DFT results

compound, symmetry, case, method, remark, result, expt.
Ti6In2O, P-3m1, -, HSE, -, calculated band gap 0.00 eV, -
BeCd4SSe4, Imm2, -, PET-OMat-S (machine-learned potential), -, volume 26.2 Å³ per atom, -
In2Ga2STe3, P3m1, -, rVV10, -, lattice constant a 4.173 Å; lattice constant c 16.93 Å; density 5.100 g/cm³; mean distance to the nearest neighbour 2.669 Å, -
SrVF6, R-3m, +1% biaxial strain in the (11-20) plane, r²SCAN, -, "largest spin moment on one atom 0.833 μB; energy relative to the unstrained cell -0.584 meV/atom; mean in-plane stress, positive in tension 0.359 GPa", -
Ga3BN4, P-43m, -, RPA@r²SCAN, -, energy of formation -0.59 eV per atom, -
ordered In0.75Ga0.25Se, R3m, +1.5% equibiaxial strain in (0001), GW (G₀W₀@r²SCAN), -, calculated smallest direct gap 0.936 eV, -
Ti2MoGa, P4/mmm, -, GGA-PBEsol, -, energy of formation -0.42 eV per atom, -
CdHgZnTe3, Imm2, -, PET-OMAD-S (machine-learned potential), -, energy of formation -0.30 eV per atom, -
Sr2SnPbSi, Pm, -1.2% biaxial strain in the (010) plane, r²SCAN, without LO-TO splitting, top optical phonon 292 cm⁻¹, -
Rb2PdHg2Cl8, C2/m, +0.75% shear strain between [010] and [001], DFT-LDA, -, calculated band gap 1.64 eV, -
Cl, P21/c, -, HSE06+D3(BJ), doubtful: it relaxed to a cell whose proportions differ from the given one's by over 8%, calculated smallest direct gap 4.247 eV, -
B31 NiSi, -, -, HSEsol, -, calculated band gap 0.00 eV, "band gap = 0 eV (metallic, no gap)"
NaZnCdGaO4, I-4, -, vdW-DF3-opt2, -, volume 13.5 Å³ per atom, -
Hf2TiVN2, Pm, -, revTPSS, doubtful: it includes the strain energy of another functional's geometry, energy of formation -1.18 eV per atom, -
RhNi2Al3, P-3m1, -, GGA-PBEsol, -, bulk modulus 184 GPa, -
phase III KNO3, -, -, HSE, -, calculated smallest direct gap 5.032 eV, -
L12 AlCu3, -, -, SevenNet-0 (machine-learned potential), without LO-TO splitting, top optical phonon 286 cm⁻¹, -
CaAlF6, Fm-3m, -, mBEEF, -, volume 16.8 Å³ per atom, -
Sc2Rh2TeS, P-4m2, -, PBEsol+DMFT, -, calculated band gap 0.00 eV, -
CuCN2, P21/c, -, rVV10, -, mean distance from the Cu site to its 2 nearest neighbours 2.081 Å, -
Zr2PdAl3, R-3m, +3% uniaxial deformation along [1-100], r²SCAN+D3(BJ)-ATM, -, "density of states within about 0.2 eV of the Fermi level 0.871 states/eV per atom; energy relative to the unstrained cell 10.01 meV/atom; uniaxial stress, positive in tension 6.082 GPa", -
CaPtCuGe2, I-4m2, -, SevenNet-0 (machine-learned potential), -, volume 18.5 Å³ per atom, -
Y4ZnAl, P4/mmm, -, WC, -, density of states within about 0.2 eV of the Fermi level 1.141 states/eV per atom, -
ZnZrRuRh, F-43m, -, rSCAN, -, calculated band gap 0.00 eV, -